W(CH$_{3}$)Cl$_{5}$ adsorbed on the W(110) surface was studied in rev-vdW-DF2 (remark: some starts fell apart, so it may be short-lived), where its shortest adsorbate-surface W-W bond length equals 3.20 Å, its d(C_ads–W_surf), shortest equals 2.67 Å, its d(H_ads–W_surf), shortest equals 2.12 Å, its d(Cl_ads–W_surf), shortest equals 2.47 Å, its intra-adsorbate W–C bond length equals 2.12 Å and its intra-adsorbate C–H bond length equals 1.14 Å.